Compound; Symmetry; Case; Functional; Result
BaSnP; P4/nmm; -; r2SCAN+rVV10; average volume per atom 32.1 Å3/atom
Ni2V4O9 (11-1); Cc, monoclinic; -; r2SCAN+rVV10; surface formation energy 1.58 J/m²
LiAlZrO4 (110); Imma, orthorhombic; -; r²SCAN; surface formation energy 1.04 J/m²
alpha-AgSbS2; C2/c, monoclinic; neutral missing S atom; r2SCAN+rVV10; change in total supercell magnetisation on introducing a vacancy 0.00 Bohr magnetons
Tl3AsO4 (10-10); P63, hexagonal; -; r²SCAN; surface formation energy 0.15 J/m²
In2GeS4; C2/m, monoclinic; -; HSE06; theoretical min. direct gap 1.73 eV
Hf3ZrC2; R-3m, rhombohedral; -; r²SCAN; E_form -0.73 eV/atom
La5Ir2O12; C2/m, monoclinic; -; r²SCAN; E_form -2.81 eV/atom